r²SCAN gives orthorhombic LaRhH4 [Immm, No. 71] an energy separation ΔE to the next valence band of 0.69 eV.